Calculated properties

Task: estimate the HSE06 + SOC result for holes in cubic Ba2LuNbO6 [Fm-3m, No. 225].
Answer: absolute Seebeck coefficient S(T = 300 K) at doping level N = 1e+18 cm⁻³ 759 μV K⁻¹, absolute Seebeck coefficient S(T = 300 K) at doping level N = 1e+19 cm⁻³ 560 μV K⁻¹, absolute Seebeck coefficient S(T = 300 K) at doping level N = 1e+20 cm⁻³ 364 μV K⁻¹ and absolute Seebeck coefficient S(T = 300 K) at doping level N = 1e+21 cm⁻³ 177 μV K⁻¹

Task: estimate the HSE06 + SOC result for holes in tetragonal Ag6SiO4(SO4) [I41/amd, No. 141].
Answer: absolute Seebeck coefficient S(T = 300 K) at doping level N = 1e+21 cm⁻³ 29 μV K⁻¹

Task: estimate the HSE06 + SOC result for holes in hexagonal Zr2NiP2 [P63/mmc, No. 194].
Answer: absolute Seebeck coefficient S(T = 300 K) at doping level N = 1e+19 cm⁻³ -7 μV K⁻¹

Task: estimate the r²SCAN + SOC result for electrons in trigonal KInBr3 [P-3, No. 147].
Answer: absolute Seebeck coefficient S(T = 300 K) at doping level N = 1e+21 cm⁻³ -15 μV K⁻¹

Q: What does HSE06 + SOC give for electrons in ZnS [P63mc]?
A: The absolute Seebeck coefficient S(T = 300 K) at doping level N = 1e+19 cm⁻³ is -117 μV K⁻¹ and the absolute Seebeck coefficient S(T = 300 K) at doping level N = 1e+20 cm⁻³ is -28 μV K⁻¹.

Q: What does HSE06 + SOC give for holes in orthorhombic YTeO3(NO3) [Cmce, No. 64]?
A: The absolute Seebeck coefficient S(T = 300 K) at doping level N = 1e+21 cm⁻³ is 75 μV K⁻¹.

Q: What does HSE06 + SOC give for holes in hexagonal LaCuO2 [P63/mmc, No. 194]?
A: The absolute Seebeck coefficient S(T = 300 K) at doping level N = 1e+18 cm⁻³ is 763 μV K⁻¹, the absolute Seebeck coefficient S(T = 300 K) at doping level N = 1e+19 cm⁻³ is 565 μV K⁻¹, the absolute Seebeck coefficient S(T = 300 K) at doping level N = 1e+20 cm⁻³ is 367 μV K⁻¹ and the absolute Seebeck coefficient S(T = 300 K) at doping level N = 1e+21 cm⁻³ is 174 μV K⁻¹.

Q: What does HSE06 + SOC give for holes in orthorhombic Sr3In5 [Cmcm, No. 63]?
A: The absolute Seebeck coefficient S(T = 300 K) at doping level N = 1e+21 cm⁻³ is 3 μV K⁻¹.